Computed values

formula, space group, theory, remark, result
PtMo2Se2Te4, "P-6m2, No. 187", r²SCAN+rVV10, -, V/N 25.4 Å^3/atom
Mg4Pd3Cu, "Pmmm, No. 47", DFT (LDA), doubtful: it includes the strain energy of another functional's geometry, total energy with respect to the I4/mmm-ordered phase 0.366 meV/atom